Task: estimate the PBEsol (partly with r2SCAN force constants) + T-matrix and Boltzmann transport result for Ge<sub>Si</sub> in zinc blende SiC (neutral, 1e20 defects/cm³) (remark: the same calculation in r2SCAN missed its lab check; may not be converged in the phonon mesh).
Answer: loss of lattice thermal conductivity (LTC) at room temperature 50 % and 300 K thermal resistivity rise due to defects 2.0 m K/kW